Computed values

Compound, Space group, System, Functional, Magnetic moment [μ_B/atom]
Na2MnCl4(010), #55, 17.6 Å thick layer, PBEsol, 0.71
CoRhAl(11-20), #156, 4.0 Å thick layer, revPBE, 0.62
VO2, -, "(100) film, about 11 Å thick, with S for the outermost O", PBEsol, 0.32
Fe3Ni2, -, "(001)-oriented slab, thickness ≈ 13 Å, indexed as {100} in the underlying tetragonal cell", PBEsol, 1.83
MnSb(10-10), #194, 6.9 Å thick layer, PBEsol, 1.67
CoPt3Ni2(110), #123, 7.5 Å thick layer, PBEsol, 0.69
TaMnGe4(100), #12, 4.1 Å thick layer, PBEsol, 0.46
RhCoAl2(110), #123, 8.3 Å thick layer, PBE, 0.08